Simulation summary

Calculations on Sc4Sb2PS (No. 123) with mBEEF yield a DOS within ~0.2 eV of EF of 0.276 states/eV per atom. With DFT (LDA), we obtain for HfTaSnTe6 (No. 156) (+3% uniaxial strain along [11-20]) a DOS within ~0.2 eV of EF of 0.525 states/eV per atom. With DFT (r2SCAN), we obtain for BaCa2Zn2Ga2 (No. 166) a DOS within ~0.2 eV of EF of 0.402 states/eV per atom. With DFT-PBEsol, we obtain for Ru2Co2Cu (No. 107) a DOS within ~0.2 eV of EF of 1.283 states/eV per atom, a spin polarisation of the electronic states near the Fermi level of 7.40 %, a G_Hill of 132.5 GPa, a modulus of elasticity (Hill average) of 338.1 GPa, an elastic stiffness constant C11 of 438.2 GPa and an elastic stiffness constant C12 of 125.9 GPa. Calculations on Ba2In5Al3 (No. 115) (at 1 GPa) with DFT (r2SCAN) (remark: doubtful) yield a DOS within ~0.2 eV of EF of 0.254 states/eV per atom. With optB86b-vdW, we obtain for NiCo3Ge3Si (R3) a DOS within ~0.2 eV of EF of 0.431 states/eV per atom. With MVS, we obtain for LuScMn4C4 (F222) (+1.2% biaxial strain in the (001) plane) a DOS within ~0.2 eV of EF of 0.752 states/eV per atom. Calculations on Cu3In2Bi (Amm2) (at 2.5 GPa) with DFT (r2SCAN) yield a DOS within ~0.2 eV of EF of 0.322 states/eV per atom.